DFT results

Sr2PbF6 (Immm)
functional: DFT-r2SCAN
1D u_rms(Sr) at 0 K: 0.040 Å
1D u_rms(Pb) at 0 K: 0.034 Å
1D u_rms(F) at 0 K: 0.066 Å

Bi2O3 (P-421c), electrons
functional: r²SCAN with spin–orbit coupling
Seebeck coefficient S at T = 900 K and doping concentration 1e+18 cm⁻³: -514 uV/K
Seebeck coefficient S at T = 900 K and doping concentration 1e+19 cm⁻³: -318 uV/K
Seebeck coefficient S at T = 900 K and doping concentration 1e+20 cm⁻³: -141 uV/K

tetragonal KGdTe4 (P4/nbm), at T = 600 K
functional: r²SCAN+rVV10
median group velocity vg of the heat carriers in the direction of maximum thermal conductivity: 1.5 km/s
median lifetime of heat-carrying phonons along the direction of highest thermal conductivity: 4.5 ps

cubic Rb2NaRhF6 (Fm-3m)
functional: DFT-r2SCAN
average on-site force constant of Rb: 40 N/m
average on-site force constant of Na: 70 N/m
average on-site force constant of Rh: 605 N/m
average on-site force constant of F: 117 N/m

hexagonal K3ScSi2O7 (P6_3/mmc)
functional: DFT-r2SCAN
ion-clamped dielectric constant: 2.76
lattice contribution to the static dielectric constant: 5.76
refractive index: 1.66
birefringence Δn: 0.021
electronic zero-frequency reflectivity R(0): 0.062
optical polarizability: 16.5 Å³ per formula unit

InSbSe3 (Pnma)
functional: r²SCAN+rVV10
mean phonon frequency ⟨ω⟩ for In atoms: 112 cm-1
mean phonon frequency ⟨ω⟩ for Sb atoms: 101 cm-1
mean phonon frequency ⟨ω⟩ for Se atoms: 135 cm-1

orthorhombic SrTb2O4 (Pnma), at T = 300 K
functional: DFT-r2SCAN
phonon thermal conductivity in the a direction inside one 100 nm grain: 1.9 W/m·K
lattice thermal conductivity along the b axis within a single 100 nm grain: 5.1 W/m·K
c-axis lattice thermal conductivity of a single 100 nm grain: 1.9 W/m·K

rhombohedral copper(III) oxide (R-3c), at T = 300 K
functional: DFT-r2SCAN
heat-carrier mean free path (median): 81 nm
κ-weighted median phonon speed: 3.7 km/s
median relaxation time τ of the heat carriers: 17 ps

orthorhombic FeIn2TeO8 (Cmmm), at T = 600 K
functional: r²SCAN+U
upper cut-off frequency enclosing 50% of the integrated spectral thermal conductivity κ(ω) for 100 nm grains: 103 cm-1
upper cut-off frequency enclosing 90% of the integrated spectral thermal conductivity κ(ω) for 100 nm grains: 274 cm-1

YCu2ScTe4 (P2/m)
functional: r²SCAN+rVV10
vibrational contribution to the free energy at 50 K: 21 meV per atom
vibrational contribution to the free energy at 100 K: 15 meV per atom
vibrational contribution to the free energy at 200 K: -11 meV per atom
vibrational contribution to the free energy at 298 K: -49 meV per atom
vibrational contribution to the free energy at 600 K: -209 meV per atom
vibrational contribution to the free energy at 1000 K: -481 meV per atom

orthorhombic K2CuTaSe4 (Fddd), at T = 300 K
functional: r²SCAN+rVV10
heat-carrier mean free path (median): 7.7 nm
κ-weighted median phonon speed: 1.6 km/s
median relaxation time τ of the heat carriers: 4.3 ps

triclinic La4As2O4S5 (P1)
functional: DFT-r2SCAN
remark: signs depend on the cell's orientation
second-order nonlinear coefficient d11: 14.7 pm/V
second-order nonlinear coefficient d22: 7.69 pm/V
second-order nonlinear coefficient d13: -5.04 pm/V
second-order nonlinear coefficient d12: 3.19 pm/V
second-order nonlinear coefficient d23: -2.61 pm/V
second-order nonlinear coefficient d31: 2.59 pm/V